Simulation summary

monoclinic Sr2BeO3 (C2/c) was studied in r2SCAN meta-GGA, where its formation energy equals -2.90 eV/atom.

The (101) surface of Mg2Si2As3P (C2) was studied in r2SCAN meta-GGA, where its surface energy equals 0.79 J/m2.